Q: What does PBEsol give for Ti2ScN in Cmmm, #65?
A: The V/N is 14.7 Å³/atom.